DFT results

| Compound | Space group | Case | Theory | Density of states within about 0.4 eV of the Fermi level [states/eV per atom] |
|---|---|---|---|---|
| HfRh2Zn | P4/mmm | neutral Hf vacancy, 32-atom cell | rev-vdW-DF2 | 0.325 |